DFT results

[r2SCAN] LiMnN2 [I-42d]: ρ_calc = 3.50 g/cm³, E_hull (compound itself excluded from the hull) = 140 meV atom⁻¹, atomisation energy per atom = 4.00 eV atom⁻¹, density of states at the Fermi level = 0.24 per eV per atom
[PBE] PrB₂O₄Br [P1̄, No. 2]: ρ_calc = 4.46 g/cm³, E_hull (compound itself excluded from the hull) = 1 meV atom⁻¹
[r2SCAN] Mg₂Ag [I4/mcm, No. 140]: ρ_calc = 4.24 g/cm³, E_hull (compound itself excluded from the hull) = 26 meV atom⁻¹, atomisation energy per atom = 2.23 eV atom⁻¹, density of states at the Fermi level = 0.31 per eV per atom
[r2SCAN] TiW3O8 [P1]: ρ_calc = 9.19 g/cm³, E_hull (compound itself excluded from the hull) = 60 meV atom⁻¹, atomisation energy per atom = 6.62 eV atom⁻¹, density of states at the Fermi level = 0.36 per eV per atom
[PBE] TmPt₂Sn [P6₃/mmc, No. 194]: ρ_calc = 13.97 g/cm³, E_hull (compound itself excluded from the hull) = -17 meV atom⁻¹, density of states at the Fermi level = 0.45 per eV per atom
[r2SCAN+rVV10] perovskite RbMnF₃ [Pm3̄m, No. 221]: ρ_calc = 4.39 g/cm³, E_hull (compound itself excluded from the hull) = -30 meV atom⁻¹, atomisation energy per atom = 4.43 eV atom⁻¹ [experimental value: density 4.298 g/cm³ (single crystal, 298 K, X-ray lattice constant)]
[r2SCAN+rVV10] MgPt(CN)₆ [Fm3̄m, No. 225]: ρ_calc = 2.09 g/cm³, atomisation energy per atom = 5.82 eV atom⁻¹
[r2SCAN+U] NiInF₆ [P312, No. 149]: ρ_calc = 4.85 g/cm³, E_hull (compound itself excluded from the hull) = 37 meV atom⁻¹